Compound  Space group  System  Functional  Result
YPdAu2  #123  (211) facet  r²SCAN  surface energy per unit area 0.94 J/m²
Gd2Mn2Si2C  C2/m  double counting: fixed, bands: pbesol, kelvin: 600  PBEsol+DMFT at 600 K with a fixed double counting  relative change in resistivity for a tenfold reduction in the assumed scattering rate 15 %; paramagnetic PF (DMFT, 600 K) 0.6 μW/(cm K²); paramagnetic DMFT electronic thermal conductivity at 600 K 6.4 W/m·K
Cd2ZnSe2S  #36  -  strained cells' stresses (r²SCAN+rVV10)  AMSET input longitudinal modulus 87 GPa
ZrVO4  C2/c  -  HSE  theoretical band-gap energy 2.45 eV
RbAgPS3  #12  -  r²SCAN  ΔE_f -0.71 eV per atom
CuMg30MnO32  #123  -  r²SCAN+U  theoretical band-gap energy 0.59 eV
Zr3InC  #221  -  r²SCAN  cell volume per atom 19.1 Å³/atom
Cd2OTe  I-42d  -  TASK  TASK-calculated energy separation between the lowest direct gap and the fundamental gap 0.08 eV